First-principles data

With r2SCAN, of the electrons alone, at long wavelengths, we obtain for HfSrTeO₆ [P312, No. 149] a birefringence of 0.213 and a RI of 1.829.
With DFT (r2SCAN), we obtain for γ-TiAl [P4/mmm] a square root of the Fermi-surface average of v_F² of 3.85 10⁵ m/s, an a-axis plasma frequency of 4.50 eV, a plasma frequency along the b axis of 4.50 eV and a plasma frequency along the c axis of 3.68 eV.